Zn5S3SeTe (C2221) / PBEsol / effective mass of electrons: 0.13 m0
AuAg₂In₃ (Amm2, No. 38), -2% strain applied along the [100] axis / LDA / electronic density of states near the Fermi level (within about 0.2 eV): 0.299 states/eV per atom / E(ε) − E(0): 1.644 meV per atom / uniaxial stress (tension positive): -1.295 GPa
TlLiOS (P4/nmm, No. 129), using the LaLiOS cell parameters / HSE06 / calculated band gap: 0.00 eV
Ag3Cl2Br (P-6m2) / revPBE+D3(BJ) (remark: without LO-TO splitting) / highest phonon wavenumber at q = 0 (without LO–TO splitting): 210 cm^-1
InAuSb2 (P3m1) / PBEsol / cell volume per atom: 31.0 Å^3/atom
MoRu (P-6m2), +2% uniaxial strain along [11-20] / r2SCAN / electronic density of states near the Fermi level (within about 0.2 eV): 0.861 states/eV per atom / mean carrier speed at the Fermi energy: 5.116 10⁵ m/s
MnSe (P63/mmc), +1.5% biaxial strain in the (10-10) plane, other dimensions held / PBEsol / mean NN distance: 2.623 Å / shortest Se nearest-neighbour distance: 2.623 Å / first-shell Se bond distance (max.): 2.638 Å
Mn2Ni2N (Cmmm) / PBE / magnetic moment per atom: 1.24 μB per atom
TaNbRu₂ (P4/mmm, No. 123) / PBEsol / single-crystal elastic constant C13: 199.2 GPa / single-crystal elastic constant C33: 351.1 GPa / single-crystal elastic constant C44: 79.92 GPa / ν_VRH: 0.346 / longitudinal sound speed in the polycrystalline material: 5.400 km/s / aggregate shear-wave velocity VS: 2.621 km/s
Mg₃Zn₂O₅ (R3̄m, No. 166) / PBE / calculated direct gap Eg,dir: 2.993 eV
Ba₂VRuO₆ (P4/mmm, No. 123), applied [100]–[001] shear of +1.2% / PBE (remark: doubtful) / magnetic moment per atom: 0.15 μB per atom
Ti₂VCu₃ (P3m1, No. 156) / WC / electronic density of states near the Fermi level (within about 0.2 eV): 0.879 states/eV per atom
La₂CoNi₇Zn₂ (P6̄m2, No. 187), +2% biaxial strain parallel to (0001) / r2SCAN / magnetic moment per atom: 0.20 μB per atom
MgZn (P-6m2) / PBE / ΔHf: -0.01 eV per atom; vs expt.: MgZn (phase not stated): formation enthalpy -17.6 kJ/mol
ScTaO₄ (P4̄m2, No. 115) / SevenNet-l3i5 (machine-learned potential) (remark: without LO-TO splitting) / highest phonon wavenumber at q = 0 (without LO–TO splitting): 672 cm^-1
NdFe₃B₄ (Pm, No. 6) / MACE-MPA-0 (machine-learned potential) / Voigt–Reuss–Hill shear modulus: 85.21 GPa / VRH Young's modulus: 212.8 GPa / ν_VRH: 0.249 / longitudinal sound speed in the polycrystalline material: 6.086 km/s / aggregate shear-wave velocity VS: 3.519 km/s / Debye temperature ΘD from the average sound velocity: 527.6 K